DFT results

1. hexagonal HgMgTe₂ (P6₃mc): PET-OMAD-S (machine-learned potential) (remark: without LO-TO splitting) highest phonon wavenumber at q = 0 (without LO–TO splitting) 257 1/cm
2. orthorhombic TiGe₃ (Cmcm): PET-MAD-S 1.6 (machine-learned potential) bulk modulus B 94 GPa
3. tetragonal Na₂Y₂SbCl₅ (I4/mmm), P = 1 GPa: evGW@r²SCAN theoretical minimum direct band gap 1.149 eV
4. Ti3MnFe2 (P4/mmm): PET-OMat-S (machine-learned potential) cell volume per atom 13 Å3/atom
5. trigonal SnSi₅ (P3m1): GFN1-xTB (tight binding) (remark: without LO-TO splitting) highest phonon wavenumber at q = 0 (without LO–TO splitting) 456 1/cm
6. rhombohedral Ti₂Si₅C₇ (R3m): optB88-vdW theoretical VBM–CBM gap 1.1 eV
7. Mo2IrGe2 (P4/mbm): r2SCAN formation energy 0.1 eV per atom
8. monoclinic SrCa₅Te₆ (C2/m): HSE06 theoretical VBM–CBM gap 2.4 eV
9. rhombohedral TaV₂CrN₄ (R3m): r2SCAN net magnetization 0.7 μ_B/atom
10. monoclinic carbon dioxide (C2/c), P = 6 GPa: rVV10 m_e* 0.69 m0
11. rhombohedral MnCu₂TeO₆ (R3): PBEsol+SOC net magnetization 0.3 μ_B/atom
12. ZnInBiTe (R3m): optPBE-vdW N(E) within ~0.2 eV of E_F 0.053 states/eV per atom